DFT results

HSE06 run on ferroelectric orthorhombic HfO2, defect pair of O-site F and H at an interstitial site, charge -1, spin 1/2, on the O site with 3 Hf at a mean 2.10 Å, about C1 symmetry, nucleus: Hf with 1 H at 1.98 Å, 6 O at 2.07 to 2.58 Å and 1 F at 2.54 Å, with the most spin (remark: this charge is never the stable one; the electron may be partly the host's own) finished: Voronoi atomic spin population ρ = 0.270 electrons, spin-up minus spin-down s occupation in the atom's PAW sphere = 0.003 electrons, integrated p spin density inside the atomic PAW sphere = 0.003 electrons, atomic d spin population ρd (PAW sphere) = 0.230 electrons
r2SCAN on HSE06 geometries run on 4H-SiC, defect pair of C-site Cl and Si-site Ti, 4H polytype, charge -1, spin 1, on the quasi-cubic site of C and the quasi-cubic site of Si, about Cs symmetry, nucleus: C with 4 Si at 1.87 to 1.89 Å, 4.04 Å from the atom with the most spin, mean of 2 alike finished: Voronoi atomic spin population ρ = 0.011 electrons